formula  case  functional  remark  relative weight of the specified vibration in the band [%]
α-cristobalite SiO2(101) with 4.9 single silanols per nm²  band of the torsion of OH bonded to Zr (one mode per cell) at the reacting site before the step Zr-O-H* + HfCl4 → Zr-O-HfCl3* + HCl (earlier: ZrCl4 binds at O-H and loses Cl as HCl, then H2O replaces the grafted group's Cl with OH, releasing HCl (three times)), 1.6 nm² cell  r2SCAN+rVV10  less sure, as it couples to atoms that were held  73